Computed values

r2SCAN meta-GGA gives the (100) surface of AgCu3 (P4/nmm) (5.5 Å film) a specific surface energy of 1.46 J m⁻². r2SCAN meta-GGA gives a neutral Ca monovacancy (site 2 of 3) in Ca5As4P4 (C2/m) (periodic cell with 26 atoms) a mean outward displacement of first-shell atoms from the defect site of -0.012 Å and a maximum change in position of a host atom of 0.151 Å.